Formula & Symmetry & Case & Theory & Remark & Result \\
\hline
MoSi$_{6}$W$_{2}$ & C222, No. 21 & (001) plane strained biaxially by +0.5% & DFT-LDA & doubtful: it includes the strain energy of another functional's geometry & strain energy E$_{s}$ 2.696 meV atom⁻¹ \\
Ba$_{2}$ClFO & Cmme, No. 67 & - & SevenNet-l3i5 (machine-learned potential) & - & ΔE$_{f}$ -2.96 eV atom⁻¹ \\
O$_{6}$Se$_{2}$Sn & P2$_{1}$/c, No. 14 & - & SevenNet-l3i5 (machine-learned potential) & - & ΔE$_{f}$ -1.04 eV atom⁻¹ \\
fluorite-type Al$_{2}$Cu & - & - & EAM (force field) & without LO-TO splitting & highest Γ-point phonon frequency 322 cm^-1 \\
Cl$_{6}$Rb$_{2}$W & Fm$\bar{3}$m, No. 225 & under 2 GPa pressure & DFT-LDA & - & N(E) within ~0.2 eV of E$_{F}$ 1.112 states/eV per atom \\
CuSnAl2S5 & P3m1 & at 4 GPa & rev-vdW-DF2 & - & average volume per atom 17.3 A^3/atom \\
Ba$_{3}$O$_{9}$Ti$_{2}$Zr & Pmm2, No. 25 & - & GGA-PBEsol & - & lattice parameter a 4.054 angstrom; lattice parameter b 12.03 angstrom; c 4.127 angstrom; ρ$_{calc}$ 6.131 g/cm3; average nearest-neighbor distance 2.113 angstrom; d$_{min}$(Ti–first shell) 1.829 angstrom \\
Mo4AlSe8 & F-43m & started as F-43m & PET-OMat-S (machine-learned potential) & - & average volume per atom 20.8 A^3/atom \\
Ag$_{5}$HfSn$_{2}$ & Pmm2, No. 25 & - & MACE-MPA-0 (machine-learned potential) & - & bulk elastic modulus 80 GPa \\
CsCdF2I & Pmmm & -0.5% biaxial strain in the (001) plane & GGA-PBE & - & largest F–ligand distance in the first coordination shell 2.301 angstrom; relative change in the (001) interplanar spacing 0.446 % \\
O$_{4}$TiZr & R$\bar{3}$m, No. 166 & - & GGA-PBEsol & - & average volume per atom 10.0 A^3/atom \\
Au2ClBr & Amm2 & - & PET-MAD-S 1.6 (machine-learned potential) & - & lowest optical-branch frequency at the BZ center (negative for an imaginary mode) 21.36 cm^-1 \\